DFT results

When tetragonal Zr<sub>2</sub>TiPd<sub>4</sub>Sb<sub>4</sub> [I-42m] is calculated with HSE06 with spin–orbit coupling, the intrinsic S at T = 600 K (DOS scattering model) is -146 uV/K and the intrinsic S at T = 900 K (DOS scattering model) is -29 uV/K. We ran r2SCAN with spin–orbit coupling on holes in NH6AsO4 [I-42d] (remark: The holes are so heavy that they may hop rather than move in bands, which the calculation assumes) and found that its Seebeck coefficient α for a doping density of 1e+18/cm³ at 600 K is 861 uV/K, its Seebeck coefficient α for a doping density of 1e+19/cm³ at 600 K is 663 uV/K, its Seebeck coefficient α for a doping density of 1e+20/cm³ at 600 K is 464 uV/K and its Seebeck coefficient α for a doping density of 1e+21/cm³ at 600 K is 264 uV/K. When GeO2 [I-4m2] is calculated with r2SCAN, the isochoric specific heat capacity (298 K) is 0.499 J g⁻¹ K⁻¹. We ran r2SCAN on hexagonal NiPdP [P-62m] and found that its resistivity at 300 K with current parallel to a is 42 μΩ-cm and its electrical resistivity along the c axis at 300 K is 41 μΩ-cm.